tetragonal YHf$_{2}$Al$_{4}$ (space group I4/mmm, no. 139), +1.6% biaxial strain in the (001) plane / MACE-MPA-0 (machine-learned potential) / energy difference ΔE with respect to the unstrained lattice 5.947 meV per atom / average of the two in-plane principal stresses (tension taken as positive) 2.906 GPa
chalcopyrite cadmium tin arsenide, +1.5% biaxial strain in the (001) plane / mBEEF / energy difference ΔE with respect to the unstrained lattice 2.398 meV per atom / average of the two in-plane principal stresses (tension taken as positive) 0.994 GPa
monoclinic ruthenium tetroxide (space group C2/c, no. 15), -1% biaxial strain in the (100) plane / PET-OMAD-S+D3(BJ) (machine-learned potential) / energy difference ΔE with respect to the unstrained lattice 0.229 meV per atom / average of the two in-plane principal stresses (tension taken as positive) -0.253 GPa
triclinic C$_{6}$H$_{6}$N$_{4}$O$_{2}$ (space group P$\bar{1}$, no. 2), -2% biaxial strain in the (100) plane / rVV10 / energy difference ΔE with respect to the unstrained lattice 0.967 meV per atom / average of the two in-plane principal stresses (tension taken as positive) -1.036 GPa
monoclinic ZrW$_{2}$MoSe$_{3}$S$_{5}$ (space group Pm, no. 6), +1% uniaxial strain along [100] / GFN1-xTB (tight binding) (remark: doubtful: it relaxed to a cell whose proportions differ from the given one's by over 8%) / energy difference ΔE with respect to the unstrained lattice 0.621 meV per atom / uniaxial stress σ (positive in tension) 1.146 GPa
triclinic HfZrPdS$_{6}$ (space group P1, no. 1), +2% biaxial strain in the (010) plane, other dimensions held / SevenNet-l3i5+D3(BJ) (machine-learned potential) / energy difference ΔE with respect to the unstrained lattice 9.593 meV per atom / average of the two in-plane principal stresses (tension taken as positive) 3.610 GPa
monoclinic Sn$_{4}$Si$_{9}$C (space group Cm, no. 8), +1.6% uniaxial strain along [001] / r²SCAN / energy difference ΔE with respect to the unstrained lattice 2.639 meV per atom / uniaxial stress σ (positive in tension) 2.462 GPa
monoclinic ordered PbS$_{0.2}$Se$_{0.8}$ (space group C2/m, no. 12), +1% biaxial strain in the (001) plane / GGA-PBEsol / energy difference ΔE with respect to the unstrained lattice 1.697 meV per atom / average of the two in-plane principal stresses (tension taken as positive) 0.995 GPa
Anh-B (Mg$_{14}$Si$_{5}$O$_{24}$), -1% biaxial strain in the (001) plane / AM05 / energy difference ΔE with respect to the unstrained lattice 2.014 meV per atom / average of the two in-plane principal stresses (tension taken as positive) -3.290 GPa
VCrPt6 (space group P4/mmm), -1.5% biaxial strain in the (001) plane / MACE-MPA-0 (machine-learned potential) / energy difference ΔE with respect to the unstrained lattice 7.898 meV per atom / average of the two in-plane principal stresses (tension taken as positive) -5.792 GPa
TaNb11 (space group Immm), +0.5% biaxial strain in the (010) plane / MACE-MPA-0 (machine-learned potential) / energy difference ΔE with respect to the unstrained lattice 0.481 meV per atom / average of the two in-plane principal stresses (tension taken as positive) 0.804 GPa
UIrSi (space group Pnma), +1.5% biaxial strain in the (001) plane, other dimensions held / MACE-MPA-0 (machine-learned potential) / energy difference ΔE with respect to the unstrained lattice 7.994 meV per atom / average of the two in-plane principal stresses (tension taken as positive) 4.598 GPa
tetragonal FeCo$_{8}$ (space group I4/mmm, no. 139), -1% uniaxial strain along [110] / SevenNet-l3i5 (machine-learned potential) / energy difference ΔE with respect to the unstrained lattice 0.326 meV per atom / uniaxial stress σ (positive in tension) -0.932 GPa
AlNi (space group C2/m), +1.5% biaxial strain in the (001) plane / MACE-MPA-0 (machine-learned potential) / energy difference ΔE with respect to the unstrained lattice 4.894 meV per atom / average of the two in-plane principal stresses (tension taken as positive) 3.935 GPa
CaH2 (space group Fm-3m), -0.5% biaxial strain in the (001) plane / LAK / energy difference ΔE with respect to the unstrained lattice 0.121 meV per atom / average of the two in-plane principal stresses (tension taken as positive) -0.562 GPa
Rb2SbSeCl5 (space group I4mm), +3.38% shear strain between [110] and [001] / GGA-PBEsol / energy difference ΔE with respect to the unstrained lattice 0.811 meV per atom / shear component of the stress tensor 0.262 GPa
orthorhombic FePd$_{2}$Se$_{2}$ (space group Ibam, no. 72), -2.4% uniaxial strain along [010] / PET-OMat-S (machine-learned potential) / energy difference ΔE with respect to the unstrained lattice 3.338 meV per atom / uniaxial stress σ (positive in tension) -2.691 GPa
Hf4ZrSnN8 (space group Amm2), +1.2% uniaxial strain along [010] / SevenNet-l3i5 (machine-learned potential) / energy difference ΔE with respect to the unstrained lattice 2.337 meV per atom / uniaxial stress σ (positive in tension) 5.077 GPa
orthorhombic Y$_{2}$Au$_{3}$Si (space group Pmm2, no. 25), +0.5% biaxial strain in the (100) plane / r²SCAN (remark: doubtful) / energy difference ΔE with respect to the unstrained lattice 0.901 meV per atom
rhombohedral Ti$_{2}$NbCo$_{6}$Ni$_{3}$ (space group R3m, no. 160), -0.5% biaxial strain in the (11-20) plane / HSE / energy difference ΔE with respect to the unstrained lattice 0.810 meV per atom / average of the two in-plane principal stresses (tension taken as positive) -2.303 GPa
In4GaB2P7 (space group Imm2), +2% biaxial strain in the (010) plane / PET-MAD-S 1.6+D3(BJ) (machine-learned potential) / energy difference ΔE with respect to the unstrained lattice 7.551 meV per atom / average of the two in-plane principal stresses (tension taken as positive) 2.935 GPa
trigonal WTi$_{2}$S$_{2}$Se$_{4}$ (space group P3m1, no. 156), -3% biaxial strain in the (0001) plane, other dimensions held / r2SCAN+D3(BJ) / energy difference ΔE with respect to the unstrained lattice 27.65 meV per atom / average of the two in-plane principal stresses (tension taken as positive) -7.215 GPa
tetragonal Ni$_{3}$Cu$_{5}$ (space group P4mm, no. 99), +1% uniaxial strain along [110] / EAM (force field) / energy difference ΔE with respect to the unstrained lattice 0.541 meV per atom / uniaxial stress σ (positive in tension) 1.454 GPa
In3Ga4P6As (space group R3m), +2% biaxial strain in the (0001) plane / PET-OMAD-S (machine-learned potential) / energy difference ΔE with respect to the unstrained lattice 7.806 meV per atom / average of the two in-plane principal stresses (tension taken as positive) 2.701 GPa
Hf3FeRh2 (space group P4/mmm), -1.2% biaxial strain in the (001) plane / r²SCAN (remark: doubtful) / energy difference ΔE with respect to the unstrained lattice 4.043 meV per atom
orthorhombic NiPt$_{3}$Te$_{4}$ (space group Fmmm, no. 69), +1% biaxial strain in the (001) plane / MACE-MPA-0 (machine-learned potential) / energy difference ΔE with respect to the unstrained lattice 1.201 meV per atom / average of the two in-plane principal stresses (tension taken as positive) 0.737 GPa
Si5C (space group P2/m), -2.25% biaxial strain in the (001) plane, other dimensions held / PET-OMAD-S (machine-learned potential) / energy difference ΔE with respect to the unstrained lattice 13.69 meV per atom / average of the two in-plane principal stresses (tension taken as positive) -6.241 GPa
Ti2I5Br (space group Amm2), (001) biaxial strain, ε = +2% / r2SCAN+D3(BJ) / energy difference ΔE with respect to the unstrained lattice 3.301 meV per atom / average of the two in-plane principal stresses (tension taken as positive) 0.813 GPa
trigonal In$_{6}$TeSe$_{2}$S$_{3}$ (space group P3m1, no. 156), -2% uniaxial strain along [11-20] / rev-vdW-DF2 / energy difference ΔE with respect to the unstrained lattice 2.082 meV per atom / uniaxial stress σ (positive in tension) -1.139 GPa
orthorhombic Si$_{2}$CGe (space group Pmc2$_{1}$, no. 26), -1.5% biaxial strain in the (100) plane / GFN1-xTB (tight binding) / energy difference ΔE with respect to the unstrained lattice 6.095 meV per atom / average of the two in-plane principal stresses (tension taken as positive) -4.048 GPa
orthorhombic Ru$_{2}$AgCu$_{3}$ (space group Amm2, no. 38), +3% uniaxial strain along [001], other dimensions held / PET-OMat-S (machine-learned potential) / energy difference ΔE with respect to the unstrained lattice 7.429 meV per atom / uniaxial stress σ (positive in tension) 5.524 GPa
orthorhombic K$_{2}$AgCl (space group Cmcm, no. 63), +4.5% shear strain between [001] and [100] / GGA-PBEsol / energy difference ΔE with respect to the unstrained lattice 2.361 meV per atom / shear component of the stress tensor 0.509 GPa